DFT results

Compound	Symmetry	System	Functional	Remark	Result
YCoSi	P4/nmm	-	r²SCAN	-	shear modulus 61 GPa; Young's modulus 152 GPa
Ta4C3	P4122	(110) surface	r²SCAN	-	surface energy 2.12 J/m²
Cu2ZrO5	P-1	-	r²SCAN	-	magnetic moment 0.00 μB per atom
MoSiC2	R3m	-	HSE	-	computed least direct gap 1.04 eV
BiCoMn2O6	P42/n	-	r²SCAN+U+rVV10	the magnetic order is undecided	largest atomic moment 3.28 μB; magnetisation 0.44 T; size of the spin polarisation at Fermi level 98 %; lead of parallel spins over the best other order -13 meV per magnetic atom
Cd3CoCr8S16	P63mc	transition: Curie	HSE06 fit to orders, Monte Carlo	-	Curie temperature by the fit to orders in HSE06 224 K
Na4CdOF4	I4/mmm	(001) surface	r²SCAN	-	ionization energy 3.82 eV
CrP4 (chromium tetraphosphide)	P21/c	-	r²SCAN+rVV10	-	computed band gap 0.00 eV
Mg2Ti3VN6	P2/c	-	r²SCAN	-	magnetic moment 0.00 μB per atom
Au2Ga2SiO4	P1	-	r²SCAN	-	formation energy -1.74 eV per atom
AuTaO4	P2/c	-	r²SCAN	-	volume 12.6 Å³ per atom
Na5GeP3	P21/c	-	HSE	-	computed band gap 1.78 eV